Simulation summary

With DFT-r2SCAN, we obtain for PaCF (C2/m) a modulus of elasticity in shear of 67.8 GPa and a Young's modulus E of 173 GPa. Calculations on Ca₄AsBr₅ (C2/m) with DFT-r2SCAN yield a modulus of elasticity in shear of 14 GPa and a Young's modulus E of 34 GPa. With r²SCAN+rVV10, we obtain for cubic CsSrCl3 (Pm-3m) a modulus of elasticity in shear of 12 GPa and a Young's modulus E of 31 GPa. With DFT-r2SCAN, we obtain for Ba₃Ni₆V₂O₈(AsO₄)₄ (P1) a modulus of elasticity in shear of 45 GPa and a Young's modulus E of 111 GPa. With DFT-r2SCAN, we obtain for hexagonal MnPtGa (P63/mmc) a modulus of elasticity in shear of 48 GPa and a Young's modulus E of 129 GPa. Calculations on vanadium gallium nitride (V₃Ga₂N) (P4₁32) with DFT-r2SCAN yield a modulus of elasticity in shear of 122 GPa and a Young's modulus E of 309 GPa. Calculations on sodium strontium bromide (NaSrBr₃) (R3̄) with r²SCAN+rVV10 yield a modulus of elasticity in shear of 7 GPa and a Young's modulus E of 19 GPa. Calculations on aluminum titanium oxide (AlTi₂O₅) (Cmc2₁) with r²SCAN+U yield a modulus of elasticity in shear of 81 GPa and a Young's modulus E of 214 GPa. With DFT-PBEsol, we obtain for the Cr-Co-Ir compound CrCoIr₂ (Pmmn) a modulus of elasticity in shear of 175 GPa and a Young's modulus E of 449 GPa. Calculations on TiVO3 (R-3) with DFT-r2SCAN yield a modulus of elasticity in shear of 90 GPa and a Young's modulus E of 236 GPa. Calculations on BaNdInO4 (P21/c) with r²SCAN+rVV10 yield a modulus of elasticity in shear of 50 GPa and a Young's modulus E of 130 GPa. With DFT-r2SCAN, we obtain for magnesium mercury telluride (MgHgTe₂) (R3m) a modulus of elasticity in shear of 14 GPa and a Young's modulus E of 36 GPa.